Formula & Space group & Case & Functional & E$_{vac}$ − E$_{VBM}$ [eV] \\
\hline
F$_{3}$InTl & C2/m & (110)-oriented surface, 16.7 Å film & HSEsol & 6.35 \\
ordered In$_{0.4}$Al$_{0.6}$P & C2 & (100)-oriented surface, 17.8 Å film & PBEsol & 4.77 \\